First-principles data

## Ti2AgCuAl2 [P-6m2]
PBEsol results
bulk resistivity at room temperature: 46.1 micro-ohm cm

## PtCd3 [Pmmm], on the lattice of PtAu3
r2SCAN results
bulk resistivity at room temperature: 4.5 micro-ohm cm